Calculated properties

Within HISS, the (100) surface of Cu2Ge3O8 (space group C2/m) (9.6 Å film) (remark: not the ground state; doubtful: it includes the strain energy of another functional's geometry) is found to have a specific surface energy of 0.57 J m⁻².